DFT results

According to rev-vdW-DF2, HBr on pristine WC(0001) with an outermost W layer (coverage 1.14 per nm², intact) (remark: at best metastable, as a reacted form is lower in r2SCAN+rVV10) has a closest bonding distance of adsorbate Br to surface W of 2.75 angstrom.